First-principles data

Crystal & Functional & Remark & Result \\
\hline
Ag2BaS2(0001) [P-3m1] with an InP(111)B [F-43m] overlayer & r2SCAN+rVV10 & - & work of separation (WoS) 1.36 J m-2; shortest nearest-neighbor distance across the interface 2.43 Å; interface dipole 0.568 eV \\
ZrO2(100) [Pca21] with a CdP2(010) [Pna21] overlayer, coincidence cell 2 & r2SCAN+rVV10 & - & work of separation (WoS) 0.523 J m-2; shortest nearest-neighbor distance across the interface 2.25 Å; interface dipole 0.178 eV \\
InSe(0001) [R3m] with a RbDyO2(0001) [R-3m] overlayer & r2SCAN+rVV10 & - & work of separation (WoS) 0.293 J m-2; shortest nearest-neighbor distance across the interface 3.62 Å; interface dipole -2.60 eV \\
AlNbO4(001) [C2/m] with a SrV2O6(100) [Pnma] overlayer & r2SCAN+rVV10 & - & work of separation (WoS) 0.295 J m-2; shortest nearest-neighbor distance across the interface 1.99 Å; interface dipole -0.659 eV \\
GaAs(110) [F-43m] with a NaBr(100) [Fm-3m] overlayer & r2SCAN+rVV10 & - & work of separation (WoS) 0.187 J m-2; shortest nearest-neighbor distance across the interface 2.95 Å; interface dipole -0.546 eV \\
TlBr(110) [Pm-3m] with a MgF2(100) [P42/mnm] overlayer & r2SCAN+rVV10 & - & work of separation (WoS) 0.239 J m-2; shortest nearest-neighbor distance across the interface 2.70 Å; interface dipole 0.418 eV \\
ZrSi2(010) [Cmcm] with a BaNbO3(100) [Pm-3m] overlayer & r2SCAN+rVV10 & - & work of separation (WoS) 2.46 J m-2; shortest nearest-neighbor distance across the interface 2.17 Å \\
BaZnF4(110) [Cmc21] with a LaN(100) [Fm-3m] overlayer & r2SCAN+rVV10 & - & work of separation (WoS) 1.18 J m-2; shortest nearest-neighbor distance across the interface 1.90 Å; interface dipole -0.951 eV \\
ZrCoBi(110) [F-43m] with a TmNiSb(110) [F-43m] overlayer & r2SCAN+rVV10 & - & work of separation (WoS) 3.50 J m-2; shortest nearest-neighbor distance across the interface 2.60 Å; interface dipole -0.0688 eV \\
BaF2(111) [Fm-3m] with a RbHoSe2(0001) [R-3m] overlayer & r2SCAN+rVV10 & - & work of separation (WoS) 0.266 J m-2; shortest nearest-neighbor distance across the interface 2.95 Å; interface dipole -0.982 eV \\
PbS(100) [Fm-3m] with a ZrO2(001) [P42/nmc] overlayer & r2SCAN+rVV10 & - & work of separation (WoS) 0.664 J m-2; shortest nearest-neighbor distance across the interface 2.40 Å; interface dipole 0.264 eV \\
PaIr3(100) [Pm-3m] with a Li(110) [Im-3m] overlayer & r2SCAN+rVV10 & - & work of separation (WoS) 3.62 J m-2; shortest nearest-neighbor distance across the interface 2.56 Å; work function of Li minus that of PaIr3 -1.81 eV \\
P4mm PbTiO3(210) on Pm-3m BaSnO3(110), fit 2 & r2SCAN+rVV10 & - & work of separation (WoS) 1.95 J m-2; shortest nearest-neighbor distance across the interface 1.83 Å; interface dipole -0.230 eV \\
ZnO(11-20) [P63mc] with a BeAl2O4(101) [Pnma] overlayer & r2SCAN+rVV10 & - & work of separation (WoS) 1.60 J m-2; shortest nearest-neighbor distance across the interface 1.51 Å; interface dipole -0.611 eV \\
Si(110) [Fd-3m] with a PtF4(100) [Fdd2] overlayer, coincidence cell 3 & r2SCAN+rVV10 & - & work of separation (WoS) 4.59 J m-2; shortest nearest-neighbor distance across the interface 1.58 Å; interface dipole 5.79 eV \\
BaTiO3(110) [P4mm] with a ZnSe(110) [F-43m] overlayer & r2SCAN+rVV10 & - & work of separation (WoS) 1.06 J m-2; shortest nearest-neighbor distance across the interface 2.00 Å; interface dipole 1.89 eV \\
Pm-3m Cu3Au(100) on Fm-3m TiN(100) & r2SCAN+rVV10 & - & work of separation (WoS) 1.98 J m-2; shortest nearest-neighbor distance across the interface 1.98 Å; work function of Cu3Au minus that of TiN 1.68 eV \\
CdZnTe2(100) [P-4m2] [zincblende (110)] with a CuAl2(211) [I4/mcm] overlayer & r2SCAN+rVV10 & this method failed a lab check: work of separation & work of separation (WoS) 0.822 J m-2 \\
Ag(001) on CeO2(110) (fluorite structure) & r2SCAN+rVV10 & this method failed a lab check: a work of adhesion's change between two substrates & interfacial cleavage energy 0.900 J m-2; adhesion work (no more than twice the surface energy of the metal) 0.899 J m-2; θc 108 degrees \\
ScNbO4(010) [P2/c] with a C(0001) [P63/mmc] overlayer & r2SCAN+rVV10 & this method failed a lab check: work of separation & work of separation (WoS) 0.336 J m-2 \\
Li2Te(110) [Fm-3m] with a ZrO2(11-1) [P21/c] overlayer & r2SCAN+rVV10 & - & work of separation (WoS) 0.608 J m-2; shortest nearest-neighbor distance across the interface 1.82 Å; interface dipole -0.194 eV \\
Fm-3m Cu(100) on Immm RbO(011) & r2SCAN+rVV10 & this method failed a lab check: work of separation & work of separation (WoS) 0.470 J m-2 \\
Si(110) [Fd-3m] with a TiN(100) [Fm-3m] overlayer, coincidence cell 2 & r2SCAN+rVV10 & this method failed a lab check: work of separation & work of separation (WoS) 1.47 J m-2 \\
Bi4Ge3O12(110) [I-43d] with a CdS(110) [F-43m] overlayer & r2SCAN+rVV10 & - & work of separation (WoS) 0.492 J m-2; shortest nearest-neighbor distance across the interface 2.20 Å; interface dipole 0.368 eV \\